{"formula": "lithium aluminum hydride", "sg": "Pnc2, orthorhombic", "xc": "r²SCAN", "bulk modulus [GPa]": 42}
{"formula": "vanadium monoxide", "sg": "C2/m, monoclinic", "xc": "r²SCAN", "bulk modulus [GPa]": 176}
{"formula": "CaAgTe2", "sg": "P63/mmc", "xc": "r²SCAN", "largest atomic moment [μB]": 0.15, "magnetisation [T]": 0.00, "size of the spin polarisation at Fermi level [%]": 0.00, "lead of parallel spins over the best other order [meV per magnetic atom]": -21}
{"formula": "FeRuO4", "sg": "P2/c, monoclinic", "xc": "r²SCAN+U", "formation energy [eV per atom]": -1.40}
{"formula": "NiAuSn2Bi4", "sg": "P3, trigonal", "xc": "r²SCAN+rVV10", "density [g/cm³]": 9.81, "energy above competing phases [meV/atom]": 65, "cohesive energy [eV/atom]": 3.27, "states at Fermi level [per eV per atom]": 0.31}
{"formula": "NiPd3Se", "sg": "P2_1, monoclinic", "case": "u: 6.5, double counting: fixed, bands: pbesol, kelvin: 600", "xc": "PBEsol+DMFT at 600 K with U = 6.5 eV and a fixed double counting", "magnetic ions' share of the states at the poorer edge of the gap by DMFT, taken as 0 if there is no gap or a wide band sets it [%]": 0.00}
{"formula": "La2CuSiN4", "sg": "I-4, tetragonal", "xc": "r²SCAN", "largest atomic moment [μB]": 0.44, "magnetisation [T]": 0.11, "lead of parallel spins over the best other order [meV per magnetic atom]": 3}
{"formula": "Ca3TiO5", "sg": "R-3m, rhombohedral", "xc": "r²SCAN", "formation energy [eV per atom]": -3.30}